Formula, Space group, Method, Density of states within about 0.4 eV of the Fermi energy [states/eV per atom]
TaIrSi, Pnma, HSEsol, 0.172
alpha-Ti, P6_3/mmc, DFT (r2SCAN), 1.140